DFT results

We ran PBE+U on α-BiFeO3 ((0001) biaxial strain, ε = +1.5%) and found that its magnetic moment per atom is 0.00 μ_B/atom. When BiFeO3 (perovskite) is measured, the saturation moment per atom is 0.01 μB (in a saturating field, 5 K, weak ferromagnetism of canted antiferromagnet, epitaxial film, SQUID magnetometry).
We ran r2SCAN meta-GGA on Nb1 O8 Ti1 Zr2 (space group No. 21) (remark: doubtful) and found that its magnetic moment per atom is 0.07 μ_B/atom.
When In1 Mn2 Na1 Se4 (space group No. 121) is calculated with HSE06 hybrid DFT, the magnetic moment per atom is 0.00 μ_B/atom.
When Cu1 Mn6 N2 Zn1 (space group No. 123) is calculated with DFT (PBE), the magnetic moment per atom is 0.90 μ_B/atom.
We ran DFT (PBE) on Ta3VSe10 (space group Pmm2) and found that its magnetic moment per atom is 0.06 μ_B/atom.
We ran r2SCAN meta-GGA on Ba4V2O7 (space group P21/c) and found that its magnetic moment per atom is 0.00 μ_B/atom.
We ran r2SCAN meta-GGA on Li2 Mn1 O7 Ti2 (space group No. 11) and found that its magnetic moment per atom is 0.25 μ_B/atom.
We ran r2SCAN meta-GGA on Fe1 Nb1 O6 Pb2 (space group No. 123) (+1.6% biaxial strain in (001), no Poisson relaxation) and found that its magnetic moment per atom is 0.49 μ_B/atom.
We ran PBE+U on Ag3 F6 Mn1 (space group No. 148) and found that its magnetic moment per atom is 0.40 μ_B/atom.
When rutile VO2 (space group P42/mnm) is calculated with DFT (PBEsol), the magnetic moment per atom is 0.33 μ_B/atom.
When Mg3CoAl9Si5 (space group P-62m) is calculated with DFT (PBE), the magnetic moment per atom is 0.00 μ_B/atom.
When O4 Ti1 V1 (space group No. 65) (+4.5% axial strain in the [001] direction) is calculated with DFT (PBE), the magnetic moment per atom is 0.17 μ_B/atom.